DFT results

We ran r2SCAN+rVV10 on antiperovskite Sr3SnO and found that its 5s orbital population per Sn atom (occupied states) is 1.7, its Sn 5s-band center vs. E_F (occupied states) is -6.89 eV, its 5p orbital population per Sn atom (occupied states) is 4.5, its Sn 5p-band center vs. E_F (occupied states) is -1.50 eV, its 2p orbital population per O atom (occupied states) is 5.4 and its O 2p-band center vs. E_F (occupied states) is -4.50 eV.

We ran r2SCAN+rVV10 on monoclinic Ni3RhTe8 (C2/m, no. 12) and found that its 5p orbital population per Te atom (occupied states) is 4.2 and its Te 5p-band center vs. E_F (occupied states) is -3.57 eV.

We ran r2SCAN+rVV10 on triclinic C12H8O4 (P-1, no. 2) and found that its 2p orbital population per C atom (occupied states) is 2.6, its barycentre of the filled part of the C 2p band referenced to the valence band edge E_v is -4.92 eV, its 1s orbital population per H atom (occupied states) is 0.6, its barycentre of the filled part of the H 1s band referenced to the valence band edge E_v is -6.20 eV, its 2p orbital population per O atom (occupied states) is 4.6 and its barycentre of the filled part of the O 2p band referenced to the valence band edge E_v is -4.45 eV.

We ran DFT-r2SCAN on Ta5VIr2 (P-4m2) and found that its 5d orbital population per Ta atom (occupied states) is 4.0, its Ta 5d-band center vs. E_F (occupied states) is -2.66 eV, its 3d orbital population per V atom (occupied states) is 3.9, its V 3d-band center vs. E_F (occupied states) is -1.79 eV, its 5d orbital population per Ir atom (occupied states) is 7.8 and its Ir 5d-band center vs. E_F (occupied states) is -3.79 eV.

When trigonal Ba3Fe2SnO9 (P-3m1, no. 164) is calculated with r2SCAN+U, the 5p orbital population per Sn atom (occupied states) is 0.9, the Sn 5p-band center vs. E_F (occupied states) is -4.06 eV, the 2p orbital population per O atom (occupied states) is 5.2 and the O 2p-band center vs. E_F (occupied states) is -1.92 eV.

We ran r2SCAN+rVV10 on C24H18N6O2 (P-1) and found that its 2p orbital population per N atom (occupied states) is 3.5 and its barycentre of the filled part of the N 2p band referenced to the valence band edge E_v is -4.60 eV.

We ran r2SCAN+rVV10 on Ba2Se3S (P1) and found that its 5p orbital population per Ba atom (occupied states) is 6.0, its barycentre of the filled part of the Ba 5p band referenced to the valence band edge E_v is -12.40 eV, its 4p orbital population per Se atom (occupied states) is 4.8, its barycentre of the filled part of the Se 4p band referenced to the valence band edge E_v is -2.10 eV, its 3p orbital population per S atom (occupied states) is 4.9 and its barycentre of the filled part of the S 3p band referenced to the valence band edge E_v is -2.33 eV.

We ran r2SCAN+rVV10 on orthorhombic C6H11N2O4P (C222_1, no. 20) and found that its 2p orbital population per O atom (occupied states) is 4.7, its barycentre of the filled part of the O 2p band referenced to the valence band edge E_v is -3.58 eV, its 2p orbital population per N atom (occupied states) is 4.1 and its barycentre of the filled part of the N 2p band referenced to the valence band edge E_v is -3.98 eV.

We ran r2SCAN+rVV10 on rhombohedral Cs2Lu7CCl18 (R-3, no. 148) and found that its 5p orbital population per Cs atom (occupied states) is 6.0, its Cs 5p-band center vs. E_F (occupied states) is -10.03 eV, its 5d orbital population per Lu atom (occupied states) is 1.5, its Lu 5d-band center vs. E_F (occupied states) is -5.58 eV, its 4f orbital population per Lu atom (occupied states) is 14 and its Lu 4f-band center vs. E_F (occupied states) is -6.39 eV.

We ran DFT-r2SCAN on orthorhombic TiW (Amm2, no. 38) and found that its 3d orbital population per Ti atom (occupied states) is 2.9, its Ti 3d-band center vs. E_F (occupied states) is -1.47 eV, its 5d orbital population per W atom (occupied states) is 5.1 and its W 5d-band center vs. E_F (occupied states) is -2.12 eV.

When cubic YNiAuIn (F-43m, no. 216) is calculated with DFT-r2SCAN, the 5s orbital population per In atom (occupied states) is 1.2, the In 5s-band center vs. E_F (occupied states) is -6.23 eV, the 5p orbital population per In atom (occupied states) is 2.5 and the In 5p-band center vs. E_F (occupied states) is -3.01 eV.

We ran DFT-r2SCAN on AuGeP (R3m) and found that its 5d orbital population per Au atom (occupied states) is 9.7, its barycentre of the filled part of the Au 5d band referenced to the valence band edge E_v is -2.94 eV, its 4s orbital population per Ge atom (occupied states) is 1.4, its barycentre of the filled part of the Ge 4s band referenced to the valence band edge E_v is -8.41 eV, its 4p orbital population per Ge atom (occupied states) is 2.6 and its barycentre of the filled part of the Ge 4p band referenced to the valence band edge E_v is -3.57 eV.

When OsO2 (P42/mnm) is calculated with DFT-r2SCAN, the 5d orbital population per Os atom (occupied states) is 5.8, the Os 5d-band center vs. E_F (occupied states) is -3.08 eV, the 2p orbital population per O atom (occupied states) is 4.8 and the O 2p-band center vs. E_F (occupied states) is -5.85 eV.

When orthorhombic CaLaCuSe3 (Cmcm, no. 63) is calculated with r2SCAN+rVV10, the 5d orbital population per La atom (occupied states) is 1.9, the 4f orbital population per La atom (occupied states) is 0.2, the barycentre of the filled part of the La 4f band referenced to the valence band edge E_v is -1.39 eV, the 3d orbital population per Cu atom (occupied states) is 9.7, the barycentre of the filled part of the Cu 3d band referenced to the valence band edge E_v is -1.78 eV and the 4p orbital population per Se atom (occupied states) is 4.9.

We ran DFT-r2SCAN on monoclinic Ba3Ga4Sn7 (C2/m, no. 12) and found that its 5s orbital population per Sn atom (occupied states) is 1.5, its Sn 5s-band center vs. E_F (occupied states) is -7.05 eV, its 5p orbital population per Sn atom (occupied states) is 2.7 and its Sn 5p-band center vs. E_F (occupied states) is -2.91 eV.

We ran DFT-r2SCAN on tetragonal La2RhIn6Sn2 (P4/mmm, no. 123) and found that its 5p orbital population per Sn atom (occupied states) is 2.5 and its Sn 5p-band center vs. E_F (occupied states) is -2.52 eV.